DFT results

near-interface C_O in an a-HfO2/a-In3GaZn2O8 stack, at a depth of 2.5 Å in amorphous In3GaZn2O8 from interface 1; DFT-r2SCAN (remark: one site in one model; one charge is only metastable; the glass itself may hold the carrier; includes a wider rearrangement of the stack; its depth differs with its charge; the same calculation in HSE06 missed its lab check); (+6/+4) charge transition level above the VBM of amorphous In3GaZn2O8 1.56 eV; (+4/+2) charge transition level above the VBM of amorphous In3GaZn2O8 1.78 eV; (+2/-2) charge transition level above the VBM of amorphous In3GaZn2O8 1.95 eV
interstitial O near the interface of amorphous Al2O3 on amorphous In3GaZn2O8, 5.6 Å into the amorphous Al2O3 from interface 1, bonded to 1 Al + 1 O at charge 0, bonded to 3 Al at charge -2; TASK (remark: one site in one model; a metastable level in HSE06; the defect moves or rebonds away from this site; its depth differs with its charge; the same calculation in HSE06 missed its lab check); (0/-1) charge transition level above the VBM of amorphous In3GaZn2O8 0.86 eV; (-1/-2) charge transition level above the VBM of amorphous In3GaZn2O8 0.90 eV